First-principles data

According to LDA, polar orthorhombic (Pca21) ZrO2 with Er on 6.25% of the cation sites and compensating vacancies on 1.56% of the O sites ((111) film at 0% biaxial strain, one quasi-random Zr30Er2O63 cell, single domain, axis 1 the long one and 3 along the polarization as counted from fluorite) (remark: not checked against measurements) has an elastic tensor component C11 of 382 GPa, an elastic tensor component C22 of 383 GPa, an elastic tensor component C33 of 374 GPa, an elastic tensor component C23 of 134 GPa, an elastic tensor component C13 of 131 GPa and an elastic tensor component C12 of 164 GPa.
According to LDA, wurtzite AlN with Zn on 16.7% of the cation sites and Zr on 16.7% of the cation sites (stress-free, one quasi-random Al32Zn8Zr8N48 cell, single domain) (remark: not checked against measurements) has an elastic tensor component C11 of 311 GPa, an elastic tensor component C12 of 149 GPa, an elastic tensor component C13 of 131 GPa, an elastic tensor component C33 of 254 GPa and an elastic tensor component C44 of 89 GPa.
According to LDA, wurtzite AlN with oxygen substituted on 6.25% of anion sites and a compensating cation-vacancy concentration of 2.08% of cation sites ((0001) film at +2% biaxial strain, Al47N45O3 cell, single domain) (remark: not checked against measurements) has an elastic tensor component C11 of 345 GPa, an elastic tensor component C12 of 111 GPa, an elastic tensor component C13 of 109 GPa, an elastic tensor component C33 of 290 GPa and an elastic tensor component C44 of 118 GPa.
At the LDA level, polar orthorhombic ZrO2 (space group 29) with cation-site Ca at 3.12% and compensating O vacancies on 1.56% of the O sublattice (stress-free, one quasi-random Zr31CaO63 cell, single domain, axis 1 the long one and 3 along the polarization as counted from fluorite) (remark: not checked against measurements) shows an elastic tensor component C11 of 384 GPa, an elastic tensor component C22 of 380 GPa, an elastic tensor component C33 of 371 GPa, an elastic tensor component C23 of 132 GPa, an elastic tensor component C13 of 131 GPa and an elastic tensor component C12 of 163 GPa.